Simulation summary

* Na2 Pb2 S3 (C2/m): LDA calculated band gap 1.2 eV
* Ge2 Sc1 Y2(100) surface (P4/mbm), 7.3 Å thick: r2SCAN work function 3.1 eV